Simulation summary

## Ba3AgIn2 (Cmmm)
r2SCAN results
unscreened intraband plasma energy: 3.56 eV
smallest principal value of unscreened ħω_p: 2.60 eV
energy of the lowest-lying plasmon: 9.05 eV
plasmonic quality factor −ε_1/ε_2 at 633 nm: 0.30
α_s (opaque sample): 41 %
visible light transmission (VLT) through a 10 nm film: 33 %

## TiNb3In (C2/m)
r2SCAN results
average QTAIM atomic volume of Ti: 12.2 Å³
average QTAIM atomic volume of Nb: 19.5 Å³
average QTAIM atomic volume of In: 21.8 Å³

## Ag6Mo10O33 (P-1)
HSE06 results
theoretical smallest direct band-gap energy E_g,dir: 3.15 eV
theoretical E_g (with SOC): 3.07 eV

## Ba2IrTaO6 (Fm-3m)
r2SCAN results
V/N: 13 Å³/atom

## Ag2F5 (C2/m)
r2SCAN results
conduction-band effective mass: 1.60 mₑ

## neodymium oxide fluoride (NdOF) (Pnma)
r2SCAN results
remark: 4f levels left out
ΔE_hull: 31 meV/atom
calculated density: 7.14 g/cm^3
observed: NdOF (phase not stated): density = 6.69 g/cm³

## LaCuNb2O7Br (P4/mmm)
r2SCAN results
density of states effective mass for electrons: 2.3 mₑ
effective density of states for electrons at T = 300 K: 9e+19 cm⁻³
separation between the lowest conduction band and the next one of the same spin: 1.64 eV
hole mass: 0.81 mₑ
valence-band density-of-states effective mass: 2.4 mₑ
effective density of states in the valence band at 300 K: 9.5e+19 cm⁻³

## CaAg2AlS4 (I-42m)
r2SCAN results
density of states at the Fermi level: 0.39 per eV per atom